{"formula": "wurtzite AlN", "sg": "P63mc, hexagonal", "case": "Sn_{Al} defect, charge 0, spin 1/2, about Cs symmetry, nucleus: Al with 4 N at 1.89 to 1.90 Å, 5.24 Å from the atom with the most spin, mean of 2 alike", "xc": "DD-PBE0 on HSE06 geometries", "remark": "this charge is never the stable one; the isotropic part lacks core polarization", "²⁷Al isotropic hyperfine coupling constant [MHz]": 10.7, "axial part b of the aluminum-27 hyperfine interaction (A∥ = A_iso + 2b) [MHz]": 0.47}